First-principles data

montroydite (mercury monoxide), bismuth substituting for mercury, with 6.25% bismuth by r2SCAN+D3(BJ) (remark: doubtful) -> lattice parameter b 5.438 Å